crystal	method	remark	result
electron-induced dipolar dissociation of gaseous YCl<sub>2</sub>I into Cl⁻ and YClI⁺	CCSD(T)//ωB97X-D3(BJ)	not checked against measurements	thermochemical threshold energy at 0 K 8.37 eV
CHCO_ads on molybdenum (111)	optB88-vdW//rev-vdW-DF2	the same calculation in rev-vdW-DF2 missed its lab check	formation energy (against CH4(g), H2O(g) and H2(g)) 1.12 eV